First-principles data

We ran AM05 on a neutral Mg-site vacancy (V_Mg) (next to 4 In and 6 Mg) in Mg7In2Ga (space group #156) (70 atoms/cell) and found that its density of states within about 0.4 eV of the Fermi energy is 0.372 states/eV per atom. When hexagonal Ti5Si3 is calculated with r²SCAN-L, the density of states within about 0.4 eV of the Fermi energy is 0.704 states/eV per atom. We ran LAK on Ni6Ga2N (space group #225) and found that its density of states within about 0.4 eV of the Fermi energy is 0.576 states/eV per atom. We ran HSE06 on a neutral Bi-on-Au antisite (site 2 of 4) in Au8Cu4Bi (space group C2/m) (26-atom cell) and found that its density of states within about 0.4 eV of the Fermi energy is 0.288 states/eV per atom. We ran HSE12 on CaMo2O4 (space group #63) and found that its density of states within about 0.4 eV of the Fermi energy is 0.146 states/eV per atom. When a neutral Si-site vacancy (V_Si) in MgRh2Si (space group #63) (24 atoms/cell) is calculated with HSE06, the density of states within about 0.4 eV of the Fermi energy is 0.393 states/eV per atom. When a neutral Ta-site vacancy (V_Ta) in TaWMo2 (space group #123) (32 atoms/cell) is calculated with r²SCAN, the density of states within about 0.4 eV of the Fermi energy is 0.603 states/eV per atom. When Pd2InO4 (space group #15) is calculated with HSE06, the density of states within about 0.4 eV of the Fermi energy is 0.104 states/eV per atom. When a neutral Y interstitial in Y8GaAl2 (space group P-1) (33-atom cell) is calculated with HSE06, the density of states within about 0.4 eV of the Fermi energy is 0.700 states/eV per atom. When a Fe substitutional on Co (Fe_Co) in CoCuO3 (space group #148) (substituted fraction x = 1/8) is calculated with PBEsol, the density of states within about 0.4 eV of the Fermi energy is 0.798 states/eV per atom, the near-E_F spin polarization is 1.89 % and the maximum local spin moment is 1.651 Bohr magnetons. When BaNbNiAs2 (space group #119) is calculated with PBEsol, the density of states within about 0.4 eV of the Fermi energy is 0.732 states/eV per atom. We ran PBEsol on Nb5BGe3 (space group #193) and found that its density of states within about 0.4 eV of the Fermi energy is 0.485 states/eV per atom. We ran PBEsol on a neutral Al interstitial (Al_i) in V3Ir4Al8 (space group #221) (30 atoms/cell) and found that its density of states within about 0.4 eV of the Fermi energy is 0.520 states/eV per atom, its near-E_F spin polarization is 47.75 %, its cell spin magnetic moment is 14.42 Bohr magnetons and its maximum local spin moment is 1.882 Bohr magnetons. When Pt substituting for Ge in Heusler FeCo2Ge (space group Fm-3m) (25% Pt) is calculated with MN15-L, the density of states within about 0.4 eV of the Fermi energy is 0.466 states/eV per atom, the near-E_F spin polarization is -34.66 %, the cell spin magnetic moment is 24.85 Bohr magnetons and the maximum local spin moment is 3.181 Bohr magnetons. When a Re substitutional on Mo (Re_Mo) (site 6 of 7) in Nb3Mo13 (space group #38) (substituted fraction x = 1/26) is calculated with r²SCAN, the density of states within about 0.4 eV of the Fermi energy is 0.522 states/eV per atom. When La2FeAlC (space group P4/mmm) is calculated with rMS-RPBEl, the density of states within about 0.4 eV of the Fermi energy is 0.658 states/eV per atom, the near-E_F spin polarization is 4.93 % and the maximum local spin moment is 1.404 Bohr magnetons.